We ran PBEsol on Ti7Fe4Co2 intermetallic in #12 (at 6 GPa) and found that its total magnetic moment per atom is 0.20 μB per atom.

When Cd3MgSeTe3 in #156 (-1.2% biaxial strain in the (0001) plane) is calculated with HSEsol, the calculated minimum direct band gap is 1.267 eV and the median energy of optical excitations is 5.292 eV.

We ran PBEsol on the scandium palladium arsenide ScPd5As in #123 and found that its lowest q = 0 optical phonon frequency ν_opt (minus sign if imaginary) is 101.7 1/cm.

When the potassium sulfide K2S3 in #36 (+1.6% uniaxial strain along [100]) is calculated with PBEsol, the E_strain is 0.587 meV atom⁻¹ and the uniaxial stress (tension positive) is 0.494 GPa.